{"compound": "clean Cu(111) surface after addition of 1.5 S/nm²", "system": "recoil ejection of CuS from the surface, kick along the outward normal to the group CuS as a whole with ligands that it shared with its neighbours, which has 9 Cu-Cu and 2 S-Cu bonds to the surface and whose Cu lies 1.60 Å below the highest atom, 0.66 nm² cell at 0 K", "method": "r²SCAN", "mean d_Cu-Cu to the surface prior to the kick [Å]": 2.55, "mean sulfur-copper bond length to the surface before the kick [Å]": 2.21, "initial Cu-S bond length within the group [Å]": 2.22, "total QTAIM charge of the group prior to recoil [e]": -0.47, "q(Cu) of the kicked atom (Bader partitioning, before recoil) [e]": 0.13, "pre-recoil average Bader net charge of the copper atoms bonded to it [e]": 0.03}